First-principles data

Q: What does rev-vdW-DF2 give for Ag in place of one Si atom in the top plane of the Si-terminated C49-TiSi2(021) surface (axes a < c < b) (remark: the real surface would probably be partly covered by its own adatoms)?
A: The height h of Ag above the top atoms of the bare surface is 0.40 Å, the off-center displacement of Ag is 0.60 Å, the r(Ag–nearest Si) is 2.68 Å, the r(Ag–nearest Ti) is 2.80 Å, the partial charge on Ag from Bader analysis is -0.30 e and the maximal displacement magnitude among host atoms is 0.12 Å.

Q: What does HSE06 hybrid DFT give for a Si dangling bond (backed by three Si, a centre of the Pb family) near the interface of SiO<sub>2</sub> layer on Si<sub>0.75</sub>Ge<sub>0.25</sub>(110) strained to match silicon in-plane (0.7 Å into the Si0.75Ge0.25 from interface 2, total charge 0, reaction: Si-H + H′2 → Si-H′ + HH′) (remark: one path at one site in one model; this method missed its lab check)?
A: The energy barrier from the initial state to the transition state is 2.43 eV, the reverse barrier is 2.43 eV and the energy of the final state relative to the initial state is 0.00 eV.

Q: What does r2SCAN meta-GGA give for an extra Co atom in amorphous Zr2Al2O7 (charge 0, mean over cells) (remark: a learned potential made the glass; charge or spin leaves the guest in some cells)?
A: The q<sub>Bader</sub>(Co) at the starting point of migration is 0.66 e, the net spin moment at the start of migration is 2 Bohr magnetons, the Co nearest-neighbor distance before migration is 1.96 Å and the elastic strain energy of the glass network at the start of migration is 1.32 eV.

Task: estimate the r2SCAN on HSE06 geometries result for Ag on Ga's site in wurtzite GaN (P63mc) (charge -1, spin 1/2, about C3v symmetry, nucleus: Ga with 4 N at 1.92 to 1.96 Å, 1.92 Å from the atom with the most spin, mean of 3 alike).
Answer: ⁶⁹Ga quadrupole coupling constant 8.98 MHz and Voronoi atomic spin population ρ -0.002 electrons

Q: What does LAK with a full core hole on r2SCAN geometries give for an O atom (neighbours Ga at 1.85 Å (which has 4 O), Ga at 1.90 Å (4 O), Ga at 1.94 Å (3 O); 2.88 Å from the defect) at an O vacancy (charge 0; the missing O was bonded to 2 Ga and 1 Zn; nearest metals Ga at 1.6 Å, Ga at 1.7 Å, Zn at 2.6 Å, Ga at 3.0 Å and Ga at 3.3 Å) in amorphous Ga-Zn oxide (Ga:Zn = 5:1) (1 eV broadening, energy scale calibrated to ZnO's measured peak) (remark: such values missed their lab check; a learned potential made the glass)?
A: The O K-edge onset energy (σ = 0.25 Mb) is 533.19 eV, the spectral centroid E<sub>c</sub> of the oxygen K-edge absorption in the range 528 to 548 eV is 538.52 eV and the energy of the absorption maximum in the single-peaked O K-edge spectrum is 535.2 eV.

Task: estimate the r2SCAN+rVV10 result for O<sub>2</sub> adsorbate on a clean TiO<sub>2</sub>(001) substrate (anatase phase) (non-dissociative adsorption, θ = 0.78 nm⁻²) (remark: the real surface's reconstruction is left out; the surface is metastable, as it has a lower form).
Answer: net QTAIM charge of the adsorbate -0.02 e, adsorption-induced vacuum level shift -0.09 eV and unsigned net spin moment of the adsorbate by Hirshfeld population analysis 1.94 Bohr magnetons

Task: estimate the HISS result for the C<sub>O</sub> defect in MgO (net magnetization 3 μB (q = +1), 2 μB (q = 0)) (remark: such values missed their lab check).
Answer: reorganisation energy λ for q = +1, starting at the q = 0 equilibrium geometry 1.28 eV, Huang–Rhys S of the final charge state +1 after a vertical transition at the geometry of charge state 0 19, effective phonon energy at charge +1, +1/0 configuration coordinate 59 meV, reorganisation energy λ for q = 0, starting at the q = +1 equilibrium geometry 1.33 eV, Huang–Rhys S of the final charge state 0 after a vertical transition at the geometry of charge state +1 20 and effective phonon energy at charge 0, +1/0 configuration coordinate 61 meV

Task: estimate the ωB97X-D3(BJ) result for the gas-phase protolysis SiH2IOCH3 + CH3OH → SiH2(OCH3)2 + HI.
Answer: reacting Si-I bond length in reactant 1 2.43 Å, MBO(Si–I) for the reacting bond in the first reactant 1.12, Hirshfeld charge of Si in the first reactant 0.36 e, length of the reacting H–O bond in the second reactant 0.96 Å and Mayer bond index for the H-O bond that reacts in the second reactant 0.98

Q: What does transition-state theory on r2SCAN+rVV10 give for a single Fe adatom at a close-packed step of Pt(100) (remark: this method missed its lab check on barriers; the prefactor is assumed, and may be tenfold off)?
A: The exchange-mediated step-descent rate per path, 25 °C is 1.9 s⁻¹, the exchange-mediated step-descent rate per path, 100 °C is 590 s⁻¹, the exchange-mediated step-descent rate per path, 250 °C is 420000 s⁻¹ and the exchange-mediated step-descent rate per path, 400 °C is 1.6e+07 s⁻¹.

Task: estimate the HSE06 on r2SCAN geometries result for an O atom (bonded to 3 In and 1 Zn; 2.34 Å from the defect) at an O vacancy (charge 0; the missing O was bonded to 3 In and 1 Zn; nearest metals Zn at 1.8 Å, In at 1.8 Å, In at 2.5 Å, In at 2.7 Å and Zn at 3.8 Å) in amorphous In-Zn-O with In:Zn = 2:1 (remark: such values missed their lab check; a learned potential made the glass).
Answer: ¹⁷O quadrupole coupling C_Q (eQV_zz/h) -2.40 MHz

Q: What does r2SCAN+rVV10 give for the reaction O-H* + InCp → O-In* + CpH (first ligand exchange) on OH-functionalized amorphous InGaZnO<sub>4</sub> (6.9 groups/nm²) (calculated in a cell of 1.16 square nanometers) (remark: a ligand has slipped in that state; one patch of a glass that a learned potential made)?
A: The ZPE contribution to the adsorption energy of the intact reactant is 0.02 eV.

Task: estimate the ωB97M-V/SMD//B3LYP-D4 result for the aqueous cleavage of the Si-Si bond of SiH(SiH3)2-SiH3 (a cluster model of silicon) by OH⁻ (1 further explicit water, etchant at 1 mol/L, associative path) (remark: this method missed its lab check; with so few waters the barrier may be far off).
Answer: gas-phase electronic component of the free-energy barrier at 25 °C -152.8 kJ/mol, solvation contribution to the Gibbs free energy of activation (implicit solvent, 25 °C) 132.2 kJ/mol, contribution of the zero-point energy change to the free energy of activation at 25 °C 9.2 kJ/mol, thermal enthalpy contribution to ΔG‡ at 25 °C -0.8 kJ/mol and contribution of the entropy of activation to ΔG‡ at 25 °C (−TΔS‡) 44.3 kJ/mol

Task: estimate the r2SCAN+rVV10 result for a slab model of the tetragonal HfO<sub>2</sub> (101) surface (P42/nmc, free-standing, 5 cation layers) (orientation given for a 3.6 × 3.6 × 5.2 Å bulk cell, each surface carrying 1 adsorbed HCl per 45 Å²) (remark: not checked against measurements; the bare film is only metastable).
Answer: E<sub>ads</sub> per HCl on the clean slab (negative if exothermic) -2.195 eV

Task: estimate the r2SCAN ΔSCF on r2SCAN+rVV10 geometries result for a surface O atom (bonded to H and Al, and to Zr of the adsorbate; 0.5 Å below the adsorbate-free surface's top heavy atom) beside reacted ZrCp(NMe2)3 (turned into C11H24N3Zr (with H from the slab, on O)) on amorphous Al2O3 with 7.2 OH per nm² (coverage 0.45 per nm²) (remark: its lab check passed, but had no case like this; one small patch, and a learned potential made the glass; the surface is metastable, as it has a lower form; other products may be lower).
Answer: O 1s binding energy (referenced to the vacuum level of the adsorbate-free surface, calibrated to one measured line) 537.12 eV, O 1s chemical shift referenced to the substrate's own O 1s line 1.09 eV, O 1s BE shift from the substrate line (initial-state part only) 0.86 eV and relaxation contribution to the O 1s chemical shift with respect to the substrate peak 0.23 eV

Q: What does HSE06 hybrid DFT give for interstitial H in amorphous In-Y oxide (In:Y = 5:1) (mean over sites) (remark: a learned potential made the glass; not checked against measurements; in r2SCAN it would probably ionise first at some sites)?
A: The lowest saddle-point energy relative to the initial site for one H hop between metals, q = -1 is 0.80 eV.

Q: What does rev-vdW-DF2 give for the surface dissociation step H<sub>2</sub>(ad) → 2 H(ad) on molybdenum(321) with a pre-existing iodine coverage of 6.3 atoms per nm² (1.11 nm² of surface per periodic cell) (remark: not checked against measurements; an adsorbed state may be short-lived)?
A: The reaction energy at infinite separation of the adsorbed species is -1.15 eV.